[DFT-HSE06] InGaAsSb (space group P21/m): formation energy from the elements = 0.00 eV/atom
[DFT (LDA)] TaVMoRu (space group P4mm), (100) in-plane biaxial strain of +1.5%: cell volume per atom = 14.8 Å^3/atom
[DFT-r2SCAN] ZnGaAlSeS2Te (space group P1): static dielectric constant = 9.2
[DFT-r2SCAN] TiV5C4N2 (space group C2): DOS within ~0.4 eV of EF = 0.561 states/eV per atom, ω_max(Γ) of the simulation cell = 728.0 cm⁻¹, enthalpy of mixing ΔH_mix from the Immm end members Ti3C2N and V3C2N = 3.462 meV/atom
[DFT-r2SCAN] ordered In0.6Al0.4N (space group I-4m2): frequency of the lowest Γ-point optical mode (negative values denote imaginary frequencies) = 87.89 cm⁻¹, average κL at 300 K = 58.17 W/mK, 300 K lattice thermal conductivity (LTC) transverse to the c axis = 71.38 W/mK, isotopically pure lattice thermal conductivity κ_pure at 300 K, averaged over x, y and z = 58.54 W/mK
[DFT-HSE06] SnPtGe (space group F-43m): DOS within ~0.2 eV of EF = 0.297 states/eV per atom, mean Fermi velocity ⟨vF⟩ = 9.533 10⁵ m/s
[DFT (LDA)] Sr2ZnSi3 (space group Cm), on the lattice of Sr2ZnAl3: calculated band gap Eg = 0.00 eV
[DFT-HSE06] NbPt2 (space group Immm), +1.6% (001) biaxial strain, out-of-plane dimension fixed: DOS within ~0.2 eV of EF = 0.452 states/eV per atom, mean Fermi velocity ⟨vF⟩ = 7.451 10⁵ m/s, energy difference ΔE with respect to the unstrained lattice = 15.37 meV/atom, average in-plane normal stress (+ tensile, − compressive) = 9.397 GPa